First-principles data

## NiCuAl2 (Fm-3m)
LDA results
electronic density of states near the Fermi level (within about 0.2 eV): 0.220 states/eV per atom
Fermi-surface average of vF: 10.70 10⁵ m/s

## Co3CuAl4 (P2/m), (110) surface, 9.2 Å film
HSE06 results
electronic density of states near the Fermi level (within about 0.2 eV): 0.304 states/eV per atom

## tetragonal Hf₃Pd₅ (P4/mmm), (110)-oriented surface, thickness t = 7.2 Å
r2SCAN+D3(BJ)-ATM results
remark: doubtful
electronic density of states near the Fermi level (within about 0.2 eV): 0.527 states/eV per atom

## tetragonal YTiIr₂Al (I-4m2), (100)-oriented surface, thickness t = 8.0 Å
optB86b-vdW results
electronic density of states near the Fermi level (within about 0.2 eV): 0.854 states/eV per atom

## hexagonal Sc₆MnAs₂ (P-62m), (10-10)-oriented surface, thickness t = 12.5 Å
LDA results
electronic density of states near the Fermi level (within about 0.2 eV): 0.887 states/eV per atom

## tetragonal HfWO₄ (P4/nmm), (100)-oriented surface, thickness t = 5.3 Å
LDA results
remark: doubtful: the cells may differ in a second way, such as a distortion that only some of them made, so their differences needn't come from the stated change
electronic density of states near the Fermi level (within about 0.2 eV): 0.568 states/eV per atom

## rhombohedral IrO₃ (R-3c)
PBEsol results
electronic density of states near the Fermi level (within about 0.2 eV): 0.475 states/eV per atom

## Mg5Au6Ga (Immm), (001) surface, 13.9 Å film
MVS results
electronic density of states near the Fermi level (within about 0.2 eV): 0.253 states/eV per atom

## cubic Bi₂Pd (Fm-3m)
r2SCAN results
electronic density of states near the Fermi level (within about 0.2 eV): 0.357 states/eV per atom
Fermi-surface average of vF: 8.281 10⁵ m/s

## monoclinic Nb₂S (C2/m), (100)-oriented surface, thickness t = 20.4 Å
HSE06 results
electronic density of states near the Fermi level (within about 0.2 eV): 0.412 states/eV per atom

## cubic Y₆Al₂C (Fm-3m), (111)-oriented surface, thickness t = 11.1 Å
PBEsol results
electronic density of states near the Fermi level (within about 0.2 eV): 0.740 states/eV per atom

## cubic YAg₂Al (Fm-3m)
PBEsol results
electronic density of states near the Fermi level (within about 0.2 eV): 0.363 states/eV per atom
Fermi-surface average of vF: 6.739 10⁵ m/s